DFT results

PET-OMAD-S (machine-learned potential) predicts that ZnSiN2 (P3m1) (-1.6% uniaxial strain along [1-100]) has a volume of 10.4 Å³ per atom.